How well do first-principles methods describe Hf6Co16Ge7 (Fm-3m)?

### Lattice constant a
| source | value | notes |
|---|---|---|
| expt. | 11.566 Å | Mg6Cu16Si7 type |
| DFT-PBE | 11.51 Å | calculated |